formula	space group	functional	calculated density [g/cc]	formation energy ΔEcp relative to the most competing phases [meV atom⁻¹]	density of states at the Fermi level [per eV per atom]
rhombohedral TiVC₂ (titanium vanadium carbide)	R3̄m	PBEsol	5.51	20	0.39